Computed values

A H_i⁰ center in Pt8Cu (I4/mmm) (Pt-rich environment, 27 atoms per supercell) was studied in r2SCAN meta-GGA, where its formation enthalpy equals 0.6 eV. A Ru_W⁰ center (site 3 of 3) in Ta6W5Ru (Immm) (24-atom cell, μ_i = μ_i(pure element)) was studied in PET-OMat-S (machine-learned potential), where its formation enthalpy equals -0.9 eV. Within rVV10, a Vac_Se⁰ center (next to 3 Bi) in Ba2Bi2Se5 (P-3m1) (36-atom cell, μ_i = μ_i(pure element)) is found to have a formation enthalpy of 2.0 eV. Within HSE06 hybrid DFT, a Vac_Na⁰ center in NaIrPb2O6 (R3) (40-atom cell, μ_i = μ_i(pure element)) (remark: doubtful: it includes the strain energy of another functional's geometry) is found to have a formation enthalpy of 3.5 eV.